Calculated properties

PBEsol ΔSCF on r²SCAN+rVV10 geometries gives an N atom (in C4H13N2Si; bonded to 2 C and Si; accepting an H bond from N; one of 2 alike) of the adsorbed product of the step N-H* + SiH(NMe2)3 → N-SiH(NMe2)2* + HNMe2 on TiN(111) with a complete NH monolayer at the would-be N positions (coverage 1.08 per nm²) (remark: its lab check passed, but had no case like this; an idealized termination; the product may have lower forms; the hole is probably overscreened in this small cell) a core-level N 1s binding energy (from the Fermi level, calibrated to one measured line) of 399.57 eV and a core-level N 1s binding-energy shift (relative to the substrate's own line) of 2.14 eV.

DD-PBE0 on HSE06 geometries predicts that La on Zr's site next to Ti on Hf's site in HfZrO4 [Pc] (polar orthorhombic phase, Hf and Zr in alternate (001) planes, charge -2, spin 1/2, about C1 symmetry, nucleus: La with 8 O at 2.21 to 2.83 Å, part of the defect, 3.58 Å from the atom with the most spin) has a net spin on the atom (in its Voronoi cell) of 0.002 electrons.

hybrid DFT (HSE06) predicts that an O-for-P substitution (O_P) in AlInP2 [P-4m2] (remark: this method missed its lab check) has a highest stable charge of 1 e and a lowest stable charge of -1 e.

r²SCAN ΔSCF gives a Be–As defect pair (Be_C–As_C) in diamond (carbon) (charge +1, atom: Be with 6 C at 1.64 to 1.95 Å and 1 As at 1.97 Å, part of the defect) (remark: such values missed their lab check, which had only other elements; one k-point can split like atoms by about 0.3 eV; functionals differ on Be's initial-state shifts) an initial-state part of the Be 1s shift (relative to Be on C's site at charge -2) of 7.97 eV and a final-state (screening) part of the Be 1s shift (relative to Be on C's site at charge -2) of -0.08 eV.

r²SCAN+rVV10 predicts that initially bare 4H-SiC(11-20) slab + 14.9 S nm⁻² (1.07 nm² cell) (remark: a rebuilt layer, which a real surface needn't reach) has a mean Bader charge before the modification (lifted surface C bonded to 2 S of the added atoms) of -2.76 e and a mean Bader charge after the modification (lifted surface C bonded to 2 S of the added atoms) of -0.25 e.

DFT (r2SCAN) predicts that a Zn atom (bonded to 4 O; 3.49 Å from the defect) at interstitial H (charge +1; as a hydroxyl; nearest metals Zn at 2.4 Å, In at 2.6 Å, In at 2.8 Å, In at 2.8 Å and In at 3.4 Å) in amorphous indium zinc oxide with an atomic In:Zn ratio of 2:1 (remark: such values missed their lab check; a learned potential made the glass; includes a lasting rearrangement of the glass) has a quadrupole coupling C_Q of ⁶⁷Zn of 24.7 MHz and a field-gradient asymmetry η of 0.56.

ωB97M-V//ωB97X-D3(BJ) gives the product complex of the gas-phase abstraction Cu(Me-amd) + O → Cu(CH3NC(CH3)NCH2) + OH (triplet; Me-amd: N,N'-dimethylacetamidinate) (remark: not checked against measurements) an enthalpy at 298 K relative to the separated reactants of -350.9 kJ/mol.

binary-encounter-Bethe (BEB) theory on G0W0 levels//ωB97X-D3(BJ) gives gaseous C2H3F (name: fluoroethylene) (remark: not checked against measurements) a total electron-impact ionization cross section at 12 eV of 0.144 Å², a total electron-impact ionization cross section at 15 eV of 0.481 Å², a total electron-impact ionization cross section at 20 eV of 1.48 Å², a total electron-impact ionization cross section at 30 eV of 3.38 Å², a total electron-impact ionization cross section at 50 eV of 5.20 Å² and a total electron-impact ionization cross section at 70 eV of 5.78 Å².